First-principles data

At the rev-vdW-DF2 level, a neutral Te monovacancy in HfTe₂ (hafnium ditelluride) (P3̄m1) (biaxially strained by -2.4% in the (0001) plane, supercell of 27 atoms, hafnium-rich) shows a formation energy E_f of 1.7 eV. According to r2SCAN meta-GGA, a neutral Li interstitial in RbLiTeCl6 (P312) (27-atom cell) has a maximum host-atom displacement Δr_max of 0.275 angstrom. According to HSE12s, a two-dimensional structure of GeGaSbSe has a theoretical largest gap near E_F of 1.463 eV and a theoretical E_LUMO − E_HOMO of 1.463 eV. At the r2SCAN meta-GGA level, a neutral Se monovacancy (site 3 of 3) in a sheet of Hf₃TiS₅Se₃ (vs. pure elements, 36 atoms/cell) (remark: doubtful) shows a formation energy E_f of 2.9 eV. According to DFT-LDA, a (110)-oriented VPdAu surface (I4mm) (5.8 Å slab) has an electronic density of states near the Fermi level (within about 0.2 eV) of 0.880 states/eV per atom. According to DFT (PBEsol), Ca4Cd3AuZn8 (Cm) has a cell volume per atom of 20 A^3/atom. According to MACE-MPA-0 (machine-learned potential), a (112̄0)-oriented La₂CoAlO₆ surface (R3̄) (10.7 Å slab) has a surface energy σ of 0.8 J m-2. According to TM, In₃Au₂Sb₃P₂ (C2/m) (remark: doubtful: it includes the strain energy of another functional's geometry) has a formation energy from the elements of 0.0 eV atom⁻¹.